CaHf$_2$P$_3$ [#164], (10$\bar{1}$2) surface by DFT-r2SCAN -> r²SCAN adsorption energy of H 0.21 eV
Nd2NiRuO6 [P21/c], (010) surface, slab: large by DFT-r2SCAN -> r²SCAN adsorption energy of H -1.28 eV, ΔE$_{ads}$(OOH) at the r²SCAN level 2.138 eV, ΔE(H*) − ΔE(OOH*) computed with r2SCAN -3.42 eV
V$_2$Al [#69], (010) surface by DFT-r2SCAN -> r²SCAN adsorption energy of H -1.05 eV, r²SCAN adsorption energy of Cl -2.37 eV, r2SCAN-calculated ΔΔE_ads(H − Cl) 1.32 eV
Ca$_2$Ir$_2$O$_7$ [#74], (110) surface, slab: large by DFT-r2SCAN -> r²SCAN adsorption energy of H -1.765 eV
CoAsP [#14], (100) surface by DFT-r2SCAN -> r²SCAN adsorption energy of H -0.23 eV, ΔE$_{ads}$(NH$_2$) at the r²SCAN level 0.14 eV, ΔE(H*) − ΔE(NH$_2$*) computed with r2SCAN -0.38 eV
Y2Ni2Ga [Immm], (001) surface by DFT-r2SCAN -> r²SCAN adsorption energy of H -0.58 eV, r²SCAN adsorption energy of N -1.72 eV, r2SCAN-calculated ΔΔE_ads(H − N) 1.13 eV
Hf$_3$C$_2$ [#70] by DFT-r2SCAN -> r²SCAN adsorption energy of H -0.877 eV
zeta′-Ag$_2$Ga, (11$\bar{2}$1) surface by DFT-r2SCAN -> r²SCAN adsorption energy of H 0.24 eV, ΔE$_{ads}$(OOH) at the r²SCAN level 3.315 eV, ΔE(H*) − ΔE(OOH*) computed with r2SCAN -3.08 eV
Fe$_3$GaSi$_2$ [#164], slab: large by DFT-r2SCAN -> r²SCAN adsorption energy of H -0.41 eV, r²SCAN adsorption energy of S -1.65 eV, r2SCAN-calculated ΔΔE_ads(H − S) 1.24 eV
τ-Zr$_2$Co$_{21}$B$_6$, (111) surface by DFT-r2SCAN -> r²SCAN adsorption energy of H -0.91 eV, ΔE$_{ads}$(CH$_3$) at the r²SCAN level -0.02 eV, ΔE(H*) − ΔE(CH$_3$*) computed with r2SCAN -0.89 eV
CsCl-type RhZn, (110) surface by DFT-r2SCAN -> r²SCAN adsorption energy of H -0.80 eV, r²SCAN adsorption energy of S -1.775 eV, r2SCAN-calculated ΔΔE_ads(H − S) 0.97 eV
BaMg$_2$Pt [#63], (010) surface by DFT-r2SCAN -> r²SCAN adsorption energy of H -0.54 eV, ΔE$_{ads}$(CO) at the r²SCAN level -1.313 eV, ΔE(H*) − ΔE(CO*) computed with r2SCAN 0.77 eV
Fe$_8$Co [#139], (110) surface by DFT-r2SCAN -> r²SCAN adsorption energy of H -0.79 eV, r²SCAN adsorption energy of O -1.19 eV, r2SCAN-calculated ΔΔE_ads(H − O) 0.40 eV
ZrGe$_3$ [#63], (010) surface by DFT-r2SCAN -> r²SCAN adsorption energy of H -0.28 eV
Rh$_2$TaGa [#139], (112) surface by DFT-r2SCAN -> r²SCAN adsorption energy of H -0.58 eV, ΔE$_{ads}$(CO) at the r²SCAN level -1.728 eV, ΔE(H*) − ΔE(CO*) computed with r2SCAN 1.14 eV
ZrTa$_2$B$_6$ [#191], (0001) surface, slab: large by DFT-r2SCAN -> r²SCAN adsorption energy of H -1.14 eV, ΔE$_{ads}$(OH) at the r²SCAN level -2.203 eV, ΔE(H*) − ΔE(OH*) computed with r2SCAN 1.07 eV
Co$_3$CuN [#221], (100) surface by DFT-r2SCAN -> r²SCAN adsorption energy of H -0.89 eV, r²SCAN adsorption energy of S -2.855 eV, r2SCAN-calculated ΔΔE_ads(H − S) 1.97 eV
6H-perovskite Ba$_3$NiRu$_2$O$_9$, (10$\bar{1}$0) surface by DFT-r2SCAN -> r²SCAN adsorption energy of H -0.948 eV, ΔE$_{ads}$(CO) at the r²SCAN level -0.82 eV, ΔE(H*) − ΔE(CO*) computed with r2SCAN -0.13 eV
HfRh$_2$Au [#123], (111) surface by DFT-r2SCAN -> r²SCAN adsorption energy of H -1.01 eV, ΔE$_{ads}$(CO) at the r²SCAN level -2.512 eV, ΔE(H*) − ΔE(CO*) computed with r2SCAN 1.50 eV
TiGaGe [#63] by DFT-r2SCAN (remark: −0.20 eV on another face) -> r²SCAN adsorption energy of H 0.34 eV
Ti$_3$SiO [#63], (130) surface by DFT-r2SCAN -> r²SCAN adsorption energy of H -1.353 eV
Gd$_2$RuGa$_4$Sn$_2$ [#139], (001) surface by DFT-r2SCAN -> r²SCAN adsorption energy of H 0.37 eV, ΔE$_{ads}$(CO) at the r²SCAN level -0.602 eV, ΔE(H*) − ΔE(CO*) computed with r2SCAN 0.97 eV
hexagonal palladium silicide, (11$\bar{2}$1) surface by DFT-r2SCAN -> r²SCAN adsorption energy of H -0.49 eV, r²SCAN adsorption energy of O -0.02 eV, r2SCAN-calculated ΔΔE_ads(H − O) -0.47 eV
Pd$_3$Ge$_2$ [#63], (130) surface by DFT-r2SCAN -> r²SCAN adsorption energy of H -0.10 eV, ΔE$_{ads}$(CO) at the r²SCAN level -0.962 eV, ΔE(H*) − ΔE(CO*) computed with r2SCAN 0.86 eV
RuIr4 [I4/m], (301) surface, slab: large by DFT-r2SCAN -> r²SCAN adsorption energy of H -0.849 eV
Ti$_6$CO$_2$ [#162], (0001) surface, slab: large by DFT-r2SCAN -> r²SCAN adsorption energy of H -1.23 eV
higher manganese silicide Mn$_4$Si$_7$, (112) surface by DFT-r2SCAN -> r²SCAN adsorption energy of H -0.32 eV, r²SCAN adsorption energy of S -1.87 eV, r2SCAN-calculated ΔΔE_ads(H − S) 1.54 eV
niobium arsenide (NbAs) [#109], (001) surface, slab: large by DFT-r2SCAN -> r²SCAN adsorption energy of H -1.201 eV
chromium diboride (CrB$_2$) [#166], (10$\bar{1}$4) surface, slab: large by DFT-r2SCAN -> r²SCAN adsorption energy of H -0.672 eV
Zr$_2$CoAs [#11], (10$\bar{1}$) surface by DFT-r2SCAN -> r²SCAN adsorption energy of H -0.93 eV
Mn$_3$Fe$_2$Ge$_3$ [#193], (0001) surface by DFT-r2SCAN -> r²SCAN adsorption energy of H -0.491 eV, ΔE$_{ads}$(CO) at the r²SCAN level -1.46 eV, ΔE(H*) − ΔE(CO*) computed with r2SCAN 0.96 eV
MgCoAl$_4$ [#63], (010) surface, slab: large by DFT-r2SCAN -> r²SCAN adsorption energy of H -0.29 eV